Simulation summary

Compound, Symmetry, Functional, Result
C₃₆H₃₂O₄, #2, rVV10, longest distance from H to its first shell of neighbours 1.100 Å
InBPSb, P3m1, SevenNet-0 (machine-learned potential), volume 22.0 Å³ per atom